Computed values

## Cu₄Pd₇Ti (space group P3̄m1)
r2SCAN meta-GGA results
DOS(E_F): 0.47 per eV per atom

## Au8GaGe2 (space group P2/m)
r2SCAN meta-GGA results
DOS(E_F): 0.32 per eV per atom

## Pt₂CeGe₂ (space group P4/nmm)
r2SCAN meta-GGA results
DOS(E_F): 0.59 per eV per atom

## PdS₂ (space group Pnnm)
r2SCAN meta-GGA results
DOS(E_F): 0.48 per eV per atom

## Zn₂Pd₃La₂ (space group Cmcm)
r2SCAN meta-GGA results
DOS(E_F): 0.54 per eV per atom

## V5Si3 (space group P63/mcm)
r2SCAN meta-GGA results
DOS(E_F): 0.56 per eV per atom

## Rh₂Ni₃Co₂ (space group C2/m)
r2SCAN meta-GGA results
DOS(E_F): 1.00 per eV per atom

## Bi₂PtNiY₂ (space group Pm)
r2SCAN meta-GGA results
DOS(E_F): 0.004 per eV per atom